First-principles data

transition-state theory on optB88-vdW//r²SCAN+rVV10 run on amorphous SiO2 with 4.1 OH/nm², tricarbonyl(trimethylenemethane)ruthenium adsorbed on a full inhibitor layer of (dimethylamino)dimethyl(3,3,3-trifluoropropyl)silane (bound by SiMe2(C2H4CF3)(NMe2) + H* → SiC5H10F3* + C2H7N; 2.1 per nm²), 1.45 nm² cell (remark: not checked against measurements; one patch of a glass that a learned potential made; the slab has a lower form; with estimated vibrations) finished: Arrhenius parameter Ea of molecular desorption at 250 °C = 0.73 eV, log10 of the rate coefficient for molecular desorption in s⁻¹ at 150 °C = 8.9, log10 of the rate coefficient for molecular desorption in s⁻¹ at 250 °C = 10.5, log10 of the rate coefficient for molecular desorption in s⁻¹ at 350 °C = 11.7
transition-state theory on optB88-vdW//r²SCAN+rVV10 run on Ru (0001), bare, tetrakis(dimethylamido)hafnium adsorbed on a full inhibitor layer of (dimethylamino)dimethyl(octyl)silane (bound by SiMe2(nOct)(NMe2) → SiC12H28N* + ½ H2; 1.9 per nm²), less one molecule per cell,, 1.57 nm² cell (remark: not checked against measurements; a better pose may have been missed; the reference layer relaxed to a lower form; with estimated vibrations) finished: Arrhenius parameter Ea of molecular desorption at 250 °C = 1.17 eV, log10 of the rate coefficient for molecular desorption in s⁻¹ at 150 °C = 5.1, log10 of the rate coefficient for molecular desorption in s⁻¹ at 250 °C = 7.8, log10 of the rate coefficient for molecular desorption in s⁻¹ at 350 °C = 9.6
transition-state theory on ωB97M-V//r²SCAN+rVV10 run on amorphous HfO2 with 6.7 OH/nm², ZrCl4 adsorbed on a full inhibitor layer of butanethiol (bound by BuSH + OH* → C4H9S* + H2O; 3.3 per nm²), 1.19 nm² cell (remark: not checked against measurements; one patch of a glass that a learned potential made; with estimated vibrations) finished: Arrhenius parameter Ea of molecular desorption at 250 °C = 1.74 eV, log10 of the rate coefficient for molecular desorption in s⁻¹ at 150 °C = -1.7, log10 of the rate coefficient for molecular desorption in s⁻¹ at 250 °C = 2.3, log10 of the rate coefficient for molecular desorption in s⁻¹ at 350 °C = 5.0
transition-state theory on optB88-vdW//r²SCAN+rVV10 run on bare W(110), tetrakis(dimethylamido)hafnium adsorbed on a full inhibitor layer of aniline (bound by aniline → C6H6N* + ½ H2; 2.7 per nm²), 1.48 nm² cell (remark: not checked against measurements; with estimated vibrations) finished: Arrhenius parameter Ea of molecular desorption at 250 °C = 1.00 eV, log10 of the rate coefficient for molecular desorption in s⁻¹ at 150 °C = 7.1, log10 of the rate coefficient for molecular desorption in s⁻¹ at 250 °C = 9.4, log10 of the rate coefficient for molecular desorption in s⁻¹ at 350 °C = 11.0
transition-state theory on optB88-vdW//r²SCAN+rVV10 run on bare TiN(100) surface, bis(ethylcyclopentadienyl)ruthenium adsorbed on a full inhibitor layer of phenylphosphonic acid (bound by PhPO3H2 → PC6H6O3* + ½ H2; 4.5 per nm²), 1.78 nm² cell (remark: not checked against measurements; its electronic state is in doubt; with estimated vibrations) finished: Arrhenius parameter Ea of molecular desorption at 250 °C = 0.86 eV, log10 of the rate coefficient for molecular desorption in s⁻¹ at 150 °C = 8.0, log10 of the rate coefficient for molecular desorption in s⁻¹ at 250 °C = 10.0, log10 of the rate coefficient for molecular desorption in s⁻¹ at 350 °C = 11.3
transition-state theory on optB88-vdW//r²SCAN+rVV10 run on bare Cu(111), bis(ethylcyclopentadienyl)ruthenium adsorbed on a full inhibitor layer of butyl(dimethylamino)dimethylsilane (bound by SiMe2(nBu)(NMe2) → SiC8H20N* + ½ H2; 1.3 per nm²), 1.48 nm² cell (remark: not checked against measurements; with estimated vibrations) finished: Arrhenius parameter Ea of molecular desorption at 250 °C = 0.99 eV, log10 of the rate coefficient for molecular desorption in s⁻¹ at 150 °C = 6.4, log10 of the rate coefficient for molecular desorption in s⁻¹ at 250 °C = 8.7, log10 of the rate coefficient for molecular desorption in s⁻¹ at 350 °C = 10.2